Mg4Mo3WN8 (Imm2), -3% biaxial strain in the (001) plane, other dimensions held | GGA-PBEsol | harmonic average of the effective mass of holes over crystal directions 0.354 m_0 | strain energy Es 38.75 meV atom⁻¹ | average in-plane normal stress (+ tensile, − compressive) -22.86 GPa
hexagonal AuRhO2 (P63/mmc) | LDA | harmonic average of the effective mass of holes over crystal directions 3.811 m_0